[HSE06] Ca4Nb2O9 (P2_1/c): theoretical least direct gap = 4.66 eV